| compound | symmetry | functional | theoretical difference between the lowest direct gap and the fundamental band gap in mBJ [eV] |
|---|---|---|---|
| Zn4SI6 | R3, #146 | mBJ | 0.00 |
| Cd5Te4I2 | P-4m2, #115 | mBJ | 0.00 |
| Pb3InS3I | P3m1, #156 | mBJ | 0.13 |